DFT results

crystal; symmetry; case; theory; remark; result
low-density a-InGaZnO4 (ρ = 4.75 g/cm³); -; "Zn atom (bonded to 4 O; 3.47 Å from the defect) at an O vacancy holding two H (charge 0; as two H on metals; the missing O was bonded to 2 In, 1 Ga and 1 Zn; nearest metals Zn at 2.0 Å, Ga at 2.4 Å, In at 2.5 Å, In at 2.5 Å and Ga at 3.3 Å)"; r2SCAN; "such values missed their lab check; a learned potential made the glass"; "electric quadrupole interaction constant C_Q(⁶⁷Zn) -18.0 MHz; quadrupolar asymmetry 0.86"
diamond-cubic Ge; Fd-3m; Au on Ge's site, net spin 0 μB at charge +1 and 1 μB at charge 0; HSE06; the spin is unsure; "mass-weighted structural difference ΔQ = (Σ mi ΔR_i²)^½ between charge states +1 and 0 2.39 amu^½ Å; largest atom displacement on changing charge state, +1/0 0.09 angstrom"